First-principles data

* wurtzite AlN co-doped with Ca (16.7% of cation sites) and Zr (16.7% of cation sites), (0001) film at +1% biaxial strain, one quasi-random Al32Ca8Zr8N48 cell: r²SCAN+rVV10 (remark: not checked against measurements) longitudinal acoustic velocity along c (open circuit) 8.05 km s⁻¹
* Sr-substituted wurtzite ZnO (8.33% cation-site substitution), stress-free, one quasi-random Zn44Sr4O48 cell: r²SCAN+rVV10 (remark: not checked against measurements) longitudinal acoustic velocity along c (open circuit) 6.15 km s⁻¹
* wurtzite Ga0.75Sc0.25N with Al on 8.33% of the cation sites, stress-free, one quasi-random Ga32Sc12Al4N48 cell: DFT-LDA (remark: not checked against measurements) longitudinal acoustic velocity along c (open circuit) 7.40 km s⁻¹
* wurtzite GaN co-doped with Mg (16.7% of cation sites) and Si (16.7% of cation sites), (0001) film at +2% biaxial strain, one quasi-random Ga32Mg8Si8N48 cell: r²SCAN+rVV10 (remark: not checked against measurements) longitudinal acoustic velocity along c (open circuit) 8.16 km s⁻¹
* wurtzite GaN co-doped with Be (16.7% of cation sites) and Si (16.7% of cation sites), stress-free, one quasi-random Ga32Be8Si8N48 cell: r2SCAN meta-GGA (remark: not checked against measurements) longitudinal acoustic velocity along c (open circuit) 8.79 km s⁻¹
* wurtzite AlN with Sc on 33.3% of the cation sites, (0001) film at -3% biaxial strain, one quasi-random Al32Sc16N48 cell: DFT-LDA (remark: not checked against measurements) longitudinal acoustic velocity along c (open circuit) 9.26 km s⁻¹
* wurtzite AlN with Zn on 8.33% of the cation sites and Zr on 8.33% of the cation sites, (0001) film at +2% biaxial strain, one quasi-random Al40Zn4Zr4N48 cell: r2SCAN meta-GGA (remark: not checked against measurements) longitudinal acoustic velocity along c (open circuit) 9.22 km s⁻¹
* wurtzite Al₀.₇₅Sc₀.₂₅N with Ca on 6.25% of the cation sites and compensating vacancies on 2.08% of the N sites, stress-free, one quasi-random Al33Sc12Ca3N47 cell: DFT-LDA longitudinal acoustic velocity along c (open circuit) 8.69 km s⁻¹
* wurtzite GaN co-doped with Mg (8.33% of cation sites) and Ti (8.33% of cation sites), stress-free, one quasi-random Ga40Mg4Ti4N48 cell: r2SCAN meta-GGA (remark: not checked against measurements) longitudinal acoustic velocity along c (open circuit) 7.86 km s⁻¹
* wurtzite AlN co-doped with Zn (8.33% of cation sites) and Si (8.33% of cation sites), stress-free, one quasi-random Al40Zn4Si4N48 cell: r²SCAN+rVV10 longitudinal acoustic velocity along c (open circuit) 10.68 km s⁻¹
* wurtzite GaN with Li on 16.7% of the cation sites and Nb on 16.7% of the cation sites, stress-free, one quasi-random Ga32Li8Nb8N48 cell: r²SCAN+rVV10 (remark: not checked against measurements; the gap is narrow, which makes responses unsure) longitudinal acoustic velocity along c (open circuit) 6.15 km s⁻¹
* In-substituted wurtzite Al₀.₇₅Sc₀.₂₅N (16.7% cation-site substitution), stress-free, one quasi-random Al28Sc12In8N48 cell: DFT (PBEsol) longitudinal acoustic velocity along c (open circuit) 7.95 km s⁻¹
* O-doped wurtzite AlN with O on 6.25% of anion sites and charge-compensating vacancies on 2.08% of cation sites, (0001) film at -1% biaxial strain, Al47N45O3 cell: r2SCAN meta-GGA (remark: not checked against measurements) longitudinal acoustic velocity along c (open circuit) 11.20 km s⁻¹
* wurtzite-phase Zn₀.₆₇Mg₀.₃₃O in which selenium occupies 8.33% of the anion positions, stress-free, one quasi-random Zn32Mg16O44Se4 cell: DFT (PBEsol) (remark: not checked against measurements) longitudinal acoustic velocity along c (open circuit) 6.43 km s⁻¹
* Lu-substituted wurtzite AlN (16.7% cation-site substitution), (0001) film at -3% biaxial strain, one quasi-random Al40Lu8N48 cell: r²SCAN+rVV10 (remark: not checked against measurements) longitudinal acoustic velocity along c (open circuit) 8.68 km s⁻¹
* wurtzite AlN co-doped with Zn (25% of cation sites) and Zr (25% of cation sites), stress-free, one quasi-random Al24Zn12Zr12N48 cell: r2SCAN meta-GGA longitudinal acoustic velocity along c (open circuit) 7.33 km s⁻¹
* wurtzite GaN carrying Zn on the cation sublattice at 4.17% site occupancy and O on the anion sublattice at 4.17% site occupancy, stress-free, one quasi-random Ga46Zn2N46O2 cell: DFT-LDA (remark: not checked against measurements) longitudinal acoustic velocity along c (open circuit) 8.04 km s⁻¹
* Sc-substituted wurtzite AlN (20.8% cation-site substitution), stress-free, one quasi-random Al38Sc10N48 cell: DFT (PBEsol) longitudinal acoustic velocity along c (open circuit) 9.33 km s⁻¹
* Y-substituted wurtzite GaN (16.7% cation-site substitution), stress-free, one quasi-random Ga40Y8N48 cell: r2SCAN meta-GGA (remark: not checked against measurements) longitudinal acoustic velocity along c (open circuit) 7.12 km s⁻¹
* wurtzite AlN co-doped with Zn (12.5% of cation sites) and Zr (12.5% of cation sites), stress-free, one quasi-random Al36Zn6Zr6N48 cell: DFT (PBEsol) longitudinal acoustic velocity along c (open circuit) 8.52 km s⁻¹
* wurtzite Al₀.₆₇Sc₀.₃₃N carrying Ca on the cation sublattice at 8.33% site occupancy and O on the anion sublattice at 8.33% site occupancy, stress-free, one quasi-random Al28Sc16Ca4N44O4 cell: r2SCAN meta-GGA longitudinal acoustic velocity along c (open circuit) 8.59 km s⁻¹
* B-substituted wurtzite GaN (16.7% cation-site substitution), (0001) film at +1% biaxial strain, one quasi-random Ga40B8N48 cell: r²SCAN+rVV10 (remark: not checked against measurements; linear only in small strains) longitudinal acoustic velocity along c (open circuit) 7.20 km s⁻¹
* wurtzite Al0.75Sc0.25N with Zr on 6.25% of the cation sites and compensating vacancies on 2.08% of the cation sites, (0001) film at -3% biaxial strain, one quasi-random Al32Sc12Zr3N48 cell: r²SCAN+rVV10 (remark: not checked against measurements) longitudinal acoustic velocity along c (open circuit) 9.05 km s⁻¹
* wurtzite GaN co-doped with Zn (25% of cation sites) and Nb (12.5% of cation sites), stress-free, one quasi-random Ga30Zn12Nb6N48 cell: DFT (PBEsol) (remark: not checked against measurements) longitudinal acoustic velocity along c (open circuit) 6.98 km s⁻¹
* wurtzite AlN with Zn on 8.33% of the cation sites and O on 8.33% of the anion sites, stress-free, one quasi-random Al44Zn4N44O4 cell: r²SCAN+rVV10 longitudinal acoustic velocity along c (open circuit) 10.62 km s⁻¹
* wurtzite ZnO co-doped with Na (4.17% of cation sites) and Al (4.17% of cation sites), stress-free, one quasi-random Zn44Na2Al2O48 cell: DFT-LDA (remark: not checked against measurements) longitudinal acoustic velocity along c (open circuit) 6.57 km s⁻¹
* wurtzite GaN with Mg on 25% of the cation sites and Hf on 25% of the cation sites, stress-free, one quasi-random Ga24Mg12Hf12N48 cell: HSE06 hybrid DFT (remark: not checked against measurements) longitudinal acoustic velocity along c (open circuit) 5.87 km s⁻¹
* wurtzite AlN co-doped with In (4.17% of cation sites) and Gd (4.17% of cation sites), stress-free, one quasi-random Al44In2Gd2N48 cell: DFT (PBEsol) longitudinal acoustic velocity along c (open circuit) 9.63 km s⁻¹
* wurtzite GaN with Y on 4.17% of the cation sites, stress-free, one quasi-random Ga46Y2N48 cell: r²SCAN+rVV10 (remark: not checked against measurements) longitudinal acoustic velocity along c (open circuit) 7.87 km s⁻¹
* Sc-substituted wurtzite GaN (25% cation-site substitution), stress-free, one quasi-random Ga36Sc12N48 cell: r2SCAN meta-GGA (remark: not checked against measurements) longitudinal acoustic velocity along c (open circuit) 7.35 km s⁻¹
* wurtzite GaN with Be on 8.33% of the cation sites and Ti on 8.33% of the cation sites, stress-free, one quasi-random Ga40Be4Ti4N48 cell: DFT (PBEsol) (remark: not checked against measurements) longitudinal acoustic velocity along c (open circuit) 7.87 km s⁻¹
* wurtzite AlN co-doped with Ca (8.33% of cation sites) and Ti (8.33% of cation sites), (0001) film at +3% biaxial strain, one quasi-random Al40Ca4Ti4N48 cell: DFT (PBEsol) (remark: not checked against measurements) longitudinal acoustic velocity along c (open circuit) 8.90 km s⁻¹